Simulation summary

Q: What does r²SCAN give for an In atom (bonded to 4 O; to 5 O without the defect; 2.28 Å from the defect) at an O vacancy holding one H (charge -1; as H on metal; the missing O was bonded to 2 In and 2 Ga; nearest metals In at 1.5 Å, Zn at 1.7 Å, In at 2.3 Å, Ga at 2.8 Å and Ga at 3.7 Å) in amorphous In-Ga-Zn-O (In:Ga:Zn = 4:2:3) (remark: not checked against measurements; a learned potential made the glass; metals trap two of the electrons, and in HSE06 such forms are almost never as stable as charge +1; without the cell's charged background, about 0.2 eV higher per unit of positive charge; with the core hole its sign may differ)?
A: The initial-state In 1s core-level binding energy shift relative to the In average in the defect-free film is 0.51 eV and the In 1s BE shift (initial state only, same atom, defective minus pristine) is 0.44 eV.

Task: estimate the ωB97X-D3(BJ) result for the gas-phase oxygen transfer CoCp(CO) + N2O → CoOCp(CO) + N2.
Answer: transition-state entropy at 298 K and 1 bar (relative to the separated reactants, triplet path, step 2 of 2) -140.8 J/(mol K) and zero-point contribution to the transition-state enthalpy (relative to the separated reactants, triplet path, step 2 of 2) -5.3 kJ/mol

Q: What does PBEsol ΔSCF on r²SCAN+rVV10 geometries give for a C atom (bonded to 3 H and N; one of 6 alike) of intact adsorbed Al(NMe2)3 on bare RuAl(110) (coverage 1.00 per nm²) (remark: its lab check passed, but had no case like this)?
A: The Fermi-referenced C 1s XPS binding energy calibrated to a single measured peak is 285.43 eV.

Q: What does DD-RSH-CAM give for Pt on the Si site in zinc-blende GeSi (remark: spin-orbit coupling matters here, and is left out; less sure for a partly filled d or f shell)?
A: The (+/0) charge transition level above the VBM is 0.22 eV, the (+/0) charge transition level below the CBM is 0.79 eV, the (0/-) charge transition level above the VBM is 0.78 eV and the (0/-) charge transition level below the CBM is 0.23 eV.

Q: What does r²SCAN give for an O atom (neighbours Ga at 1.87 Å (which has 4 O), In at 2.11 Å (4 O), In at 2.13 Å (5 O); 3.18 Å from the defect) at an O vacancy (charge +1; the missing O was bonded to 3 In and 1 Ga; nearest metals In at 2.0 Å, In at 2.3 Å, In at 2.5 Å, Ga at 2.7 Å and Zn at 3.5 Å) in InGaZnO4 in a low-density amorphous state at 4.75 g/cm³ (remark: a learned potential made the glass; this form is never the stable one in HSE06)?
A: The s contribution to the local spin moment in the PAW sphere is 0.004 electrons and the p contribution to the atom's net spin in its projector augmented-wave (PAW) sphere is 0.064 electrons.

Q: What does GGA-PBEsol give for Rh (space group Fm-3m) (under a constant hydrostatic pressure of 4 GPa, in tension along [100], other stresses relaxed, stress and strain counted from the hydrostatic state) (remark: past the first instability in r2SCAN)?
A: The true tensile stress σ at ε = 27.5% is 42.8 GPa, the true tensile stress σ at ε = 30% is 43.4 GPa, the true tensile stress σ at ε = 32.5% is 43.5 GPa, the true tensile stress σ at ε = 35% is 43.3 GPa, the true tensile stress σ at ε = 37.5% is 42.8 GPa and the true tensile stress σ at ε = 40% is 42.0 GPa.

Q: What does HSE06-D3(BJ)//r²SCAN+rVV10 with a ωB97M-V cluster correction give for the etch step (*Ge)GeF3 + HF(g) → *GeH + GeF4(g) (HF breaking the last Ge-Ge back bond; once the site has reacted with 2 HF) on Ge(111), with one H on each top Ge atom (1.25 nm² cell) (remark: not checked against measurements; may include the relief of strain in an etched pit; other bonds change too; the product probably lies well above its usual form)?
A: The ΣE(isolated products) − ΣE(isolated reactants) is 1.29 eV.

Q: What does LC-ωPBE-D3(BJ)/SMD//B3LYP-D4 give for hydrolytic cleavage of the silicon–carbon bond in Si(OH)3-CH2CH2SiH3 (a molecular model for SiC or SiCO) by H3O⁺ in aqueous acid (3 further explicit waters, etchant at 1 mol/L, an alternative to the lowest path found, direct path with no adduct) (remark: this method missed its lab check; probably too high, as the hydronium must stay beside the bond)?
A: The maximum Gibbs energy rise from the reactants or any minimum to a later transition state at 25 °C is 211.4 kJ/mol.

Task: estimate the HSE06 on r²SCAN geometries result for the 90° Shockley partial in InP (space group F-43m) (Burgers vector 1/6⟨112⟩, line along ⟨110⟩, glide plane (111), core structure: glide set, with the single-period reconstruction, dipole array with cores 20 Å apart) (remark: the same calculation in r2SCAN missed its lab check).
Answer: ΔE_core per unit dislocation length, referenced to the structure most stable in r2SCAN, averaged over the In-core and P-core dislocations 0.033 eV/Å

Q: What does transition-state theory on optB88-vdW//r²SCAN+rVV10 (no better than guessing on published processes) give for the initial uptake of isopropoxodimethylaluminium after the inhibitor acetic acid (100 Pa; a full layer wherever it stays) on bare Cu(111) versus amorphous SiO2 with 4.1 OH per nm² (precursor at 10 Pa) (remark: r2SCAN+rVV10 missed its lab check on sticking probabilities; first steps on ideal surfaces, not a film's selectivity; one patch of a glass that a learned potential made; the limits are for a further step that takes 1 s or no time; the reference surface relaxed to a lower form; the slab has a lower form; this approach missed its lab check on selectivity; uptake on Cu(111) is rough; uptake on SiO2 may be too low)?
A: The lower limit of log_10[R_uptake(Cu(111))/R_uptake(SiO2)] at 150 °C is -6.1 and the upper limit of log10(R_Cu(111)/R_SiO2) for uptake at 150 °C is -4.9.

Task: estimate the r²SCAN+rVV10//rev-vdW-DF2 result for the reaction MoH2(Cp)* → MoH2* + (Cp)* on Mo(110) (remark: this method puts whole depositions too far uphill).
Answer: energy change of the surface reaction, each species adsorbed on its own 0.08 eV

Q: What does r²SCAN ΔSCF on r²SCAN+rVV10 geometries give for a C atom (in C2HF3O2; bonded to 3 F and C) of reacted CF3COOH (inserted into a surface Si-Si bond) on H-terminated Si(100)-(2×1) (one H per dimer atom) (coverage 0.85 per nm²) (remark: not checked against measurements; other products may be lower; less sure, as electrons probably drifted into a level that the hole pulls down)?
A: The C 1s core-level shift (CLS) from the line of C with bonds to 3 F and to C in gas-phase CF3COOH is -2.35 eV and the ΔBE_final-state(C 1s) vs. C bonded to 3 F and C in CF3COOH(g) is -1.82 eV.

Q: What does harmonic transition-state theory on r²SCAN+rVV10//rev-vdW-DF2 give for the reaction Al(C2H5)2(hfac)* → Al(C2H5)2* + hfac* on Al-terminated θ-CuAl2(001) (hfac: hexafluoroacetylacetonate) (remark: the same calculation in rev-vdW-DF2 missed its lab check on barriers; the barrier may be too low, as DFT didn't follow the whole path; DFT didn't follow the whole path)?
A: The base-10 logarithm of the forward reaction rate constant in s⁻¹ at 200 °C is 0.9, the base-10 logarithm of the forward reaction rate constant in s⁻¹ at 300 °C is 3.2, the base-10 logarithm of the forward reaction rate constant in s⁻¹ at 400 °C is 4.8 and the log10 of the reaction probability per incident gas molecule at 300 °C is 0.0.

Task: estimate the GGA-PBEsol result for wurtzite AlN with 8.33% B on the cation sublattice, the B atoms occupying only every other basal plane (stress-free, Al44B4N48 cell, uniform polarization reversal through the layered hexagonal structure) (remark: the same calculation in r2SCAN+rVV10 missed its lab check; real films switch at far lower fields).
Answer: intrinsic coercive field from the maximum slope of the switching path, forward 30.0 MV/cm and backward intrinsic coercive field (maximum-slope estimate from the switching path) 30.0 MV/cm

Task: estimate the CCSD(T)//ωB97X-D3(BJ) result for the gas-phase dissociation SnOI → SnO + I (remark: not checked against measurements).
Answer: BDE at 0 K 0.51 eV

Q: What does r²SCAN ΔSCF on r²SCAN+rVV10 geometries give for a surface Si atom (bonded to H, 3 Co and 2 Si, and to Al of the adsorbate; level with the adsorbate-free surface's top heavy atom) beside reacted AlH3(NMe3) (split into C3H11AlN (on Co and Si) and H (on Co)) on bare CoSi2(111), ending in a Si-Co-Si trilayer (coverage 0.91 per nm²) (remark: its lab check passed, but had no case like this; other products may be lower)?
A: The Fermi-referenced Si 2p3/2 XPS binding energy calibrated to a single measured peak is 99.35 eV, the silicon 2p3/2 core-electron binding energy shift (ΔCEBE) from the same level in the substrate is -0.04 eV, the Si 2p3/2 initial-state shift vs. the substrate line is -0.09 eV and the final-state component of the Si 2p3/2 CLS (referenced to the substrate line) is 0.05 eV.

Q: What does transition-state theory on r²SCAN-D4//ωB97M-V give for the gas-phase reaction NiCl2 + H2 → NiHCl + HCl (remark: not checked against measurements; the saddle lies below the separated products; the program warned about an electronic state; oxidative addition wasn't searched)?
A: The log10 k_eff (s⁻¹) per molecule at 100 Pa co-reactant pressure and 200 °C is -7.5, the log10 k_eff (s⁻¹) per molecule at 100 Pa co-reactant pressure and 300 °C is -4.7 and the log10 k_eff (s⁻¹) per molecule at 100 Pa co-reactant pressure and 400 °C is -2.7.

Q: What does ωB97M-V with measured sublimation enthalpies and rev-vdW-DF2's formation energy of the solid give for the reaction Rh(acac)(CO)2(g) + 2 Al(CH3)2Cl(g) → RhAl(s) + Al(CH3)Cl2(g) + CH3CCC(CH3)O(g) + C2H2(g) + 3 CO(g) + 4 H2(g) (acac: acetylacetonate) (remark: this method missed its lab check)?
A: The ΔH_298K for the reaction is 4.61 eV.

Q: What does binary-encounter-Bethe (BEB) theory on Hartree-Fock orbitals with an ωB97M-V threshold give for gaseous IrH(CO)3 (name: tricarbonylhydridoiridium) (remark: not checked against measurements; Hartree-Fock's electronic state may differ from DFT's)?
A: The total ionization cross section at an incident electron energy of 10 eV is 0.225 Å², the total ionization cross section at an incident electron energy of 12 eV is 0.711 Å², the total ionization cross section at an incident electron energy of 15 eV is 2.03 Å², the total ionization cross section at an incident electron energy of 20 eV is 4.17 Å², the total ionization cross section at an incident electron energy of 30 eV is 8.36 Å² and the total ionization cross section at an incident electron energy of 50 eV is 12.2 Å².

Q: What does PBE0-D3(BJ)//ωB97X-D3(BJ) give for the gas-phase dissociative ionization e⁻ + YCl2(OMe) → YCl(OMe)⁺ + Cl + 2 e⁻ (remark: not checked against measurements)?
A: The thermodynamic energy threshold E_thr at 0 K is 11.19 eV.

Q: What does DD-r²SCAN give for a nitrogen–gallium divacancy in GaN (net spin 1 μB at charge +1 and 0 μB at charge 0)?
A: The total mass-weighted distortion ΔQ (+1/0) is 1.75 amu^½ Å and the ΔR_max between charge states +1 and 0 is 0.11 Å.

Task: estimate the GGA-PBEsol result for wurtzite-type ZnO with Mg substituting 25% of the cations in c-axis-oriented columns (stress-free, Zn36Mg12O48 cell) (remark: not checked against measurements).
Answer: a 3.241 Å and lattice constant c 5.189 Å

Q: What does transition-state theory on r²SCAN+rVV10 give for bis(ethylbenzene)molybdenum adsorbed on a full inhibitor layer of trimethoxy(propyl)silane (bound by Si(nPr)(OMe)3 → SiC5H13O2* + CH2O* + ½ H2; 2.0 per nm²) on bare (110) face of tungsten (1.48 nm² cell, gas at 10 Pa) (remark: not checked against measurements; the reference layer relaxed to a lower form; with estimated vibrations)?
A: The log10 of the equilibrium fractional coverage by the intact molecule at 250 °C, ignoring reactions is -7.0.

Q: What does PBEsol on HSE06 geometries give for a vacancy on the O sublattice in monoclinic ZrO2 (space group P21/c) (charge +1, spin 1/2, on the O site with 3 Zr at a mean 2.09 Å, about C1 symmetry, nucleus: Zr with 6 O at 2.05 to 2.17 Å, 4.15 Å from the atom with the most spin) (remark: hardly checked against measurements for such a metal; much of the isotropic part may be the PAW potential's error; the isotropic part is numerically unsure by about 3 MHz; the orbital term is left out, and may be large; the isotropic part lacks core polarization)?
A: The isotropic hyperfine parameter a for zirconium-91 is -57.2 MHz.